Computed values

3R-MoS$_{2}$, Cl on the S site, site 3a, first coordination shell 3 × Mo, average site–Mo distance 2.40 Å | HSE (remark: a charge may not be stable; this method missed its lab check) | ε(1-/0) − E$_{v}$ 1.30 eV | E$_{c}$ − ε(1-/0) 0.04 eV
the reaction cyclo[CCCCHCHCH]* → CCHCHCHCC* on Rh(211) | harmonic transition-state theory on RPBE//rev-vdW-DF2 (remark: the barrier may be too low, as DFT didn't follow the whole path) | lg(k$_{fwd}$/s⁻¹) at 200 °C 5.2 | lg(k$_{fwd}$/s⁻¹) at 300 °C 6.5 | lg(k$_{fwd}$/s⁻¹) at 400 °C 7.4 | log10 k$_{r}$ (s⁻¹) for the reverse reaction at 300 °C 4.5